crystal	space group	system	functional	remark	defect formation energy [eV]
rocksalt CsI	-	V_I^0, supercell of 32 atoms, under cesium-rich conditions	PBEsol+D3(BJ)	doubtful: it includes the strain energy of another functional's geometry	0.4
In2GaAlO6	R3	neutral In-on-Al antisite, 40-atom cell, from the pure elements	MACE-MPA-0 (machine-learned potential)	-	4.1
TiZnGa2	P4/mmm	V_Ti^0, 32-atom supercell, referenced to the pure elements	PBEsol	doubtful: it includes the strain energy of another functional's geometry	2.1
FeSiAs	F-43m	neutral As-on-Si antisite, 24-atom cell, from the pure elements	PBEsol	-	0.3
GaAl7	Cmmm	V_Ga^0, supercell of 32 atoms, under gallium-rich conditions	PET-OMat-S (machine-learned potential)	-	0.4
Ca3La3Pb2	R-3m	Ca_La^0, 32-atom supercell, referenced to the pure elements	r2SCAN	-	0.2
Hg4ZnTe5	Cm	V_Te^0 (site 2 of 5), 30-atom supercell, referenced to the pure elements	PET-MAD-S 1.6 (machine-learned potential)	-	1.6
alpha-LiAlO2	R-3m	neutral Li vacancy, 64-atom cell, from the pure elements	PBE	-	4.8
HfTi2GeO8	C222	V_O^0 (next to 1 Ge, 1 Hf and 1 Ti), 36-atom supercell, referenced to the pure elements	SevenNet-l3i5 (machine-learned potential)	-	4.3
SiGe	Cm	neutral Si vacancy (site 6 of 6), 36-atom cell, Si-rich	PBEsol	-	3.0
Cd4Se3S	P-43m	V_Cd^0, 32-atom supercell, referenced to the pure elements	PBEsol	-	3.4
Ga2Al2N3P	Pmm2	neutral Al vacancy (next to 2 N), 32-atom cell, from the pure elements	SevenNet-l3i5 (machine-learned potential)	-	2.5
Nb2CN	P3m1	V_Nb^0 (next to 3 C and 1 N), 36-atom supercell, referenced to the pure elements	PBE	doubtful: it includes the strain energy of another functional's geometry	3.2
MoSiC2	R3m	neutral C-on-Mo antisite, 28-atom cell, from the pure elements	MS2	doubtful: it includes the strain energy of another functional's geometry	1.6
AlGa2P3	I-4m2	V_P^0 (next to 2 Al and 2 Ga), 30-atom supercell, referenced to the pure elements	PBEsol	-	3.8
NbWS4	P-6m2	V_Nb^0, 24-atom supercell, referenced to the pure elements	optB88-vdW	doubtful: it includes the strain energy of another functional's geometry	5.2
In2GaAl3P6	Cm	V_Al^0 (site 1 of 2), 36-atom supercell, referenced to the pure elements	PET-OMat-S (machine-learned potential)	-	4.9
In2Al2PAs3	R3m	neutral P-on-Al antisite (next to 1 As and 3 P), 32-atom cell, from the pure elements	revPBE	doubtful: it includes the strain energy of another functional's geometry	2.5
W2SSe3	P3m1	Se_W^0 (next to 3 S and 3 Se), 24-atom supercell, referenced to the pure elements	LDA	doubtful: it includes the strain energy of another functional's geometry	5.0
RuCu2Al6	P-3m1	neutral Al-on-Cu antisite, 36-atom cell, from the pure elements	PBEsol	-	0.8
Au3Cu	Pm-3m	V_Au^0, supercell of 32 atoms, under gold-rich conditions	PBEsol	-	0.8
In6PAs5	P3m1	V_In^0 (site 1 of 6), 36-atom supercell, referenced to the pure elements	PBEsol	doubtful	3.2
CuAu-type InGaAs2	-	Ga_i^0, 32-atom supercell, referenced to the pure elements	PBEsol	-	2.1
CuInGeS4	I-4	S_Ge^0, 35-atom supercell, referenced to the pure elements	PBE	-	3.2
TiZrN2	P4/mmm	neutral B interstitial, 32-atom cell, from the pure elements	PBEsol	-	4.0
Al4PAsSb2	P1	neutral Sb-on-P antisite, 32-atom cell, from the pure elements	PBEsol	-	0.7
graphite (C)	P63/mmc	V_C^0 (site 2 of 2), 36-atom supercell, referenced to the pure elements	LDA	doubtful: it includes the strain energy of another functional's geometry	8.2
WMoS3Se	P3m1	Mo_W^0, 24-atom supercell, referenced to the pure elements	PET-OMAD-S+D3(BJ) (machine-learned potential)	-	-0.2
Hf2TiCN2	I4/mmm	V_C^0, 30-atom supercell, referenced to the pure elements	r2SCAN	-	1.8
Ba2ZrSnO6	Fm-3m	V_O^0, 40-atom supercell, referenced to the pure elements	PBEsol	-	4.7
cubic perovskite CsCdF3	-	V_Cd^0, 40-atom supercell, referenced to the pure elements	PBEsol	doubtful: it includes the strain energy of another functional's geometry	6.7
Ge4SSe3	-	V_Ge^0 (next to 2 S and 3 Se) in a sheet, 32-atom supercell, referenced to the pure elements	PET-OMat-S (machine-learned potential)	doubtful: it relaxed to a cell whose proportions differ from the given one's by over 8%	1.0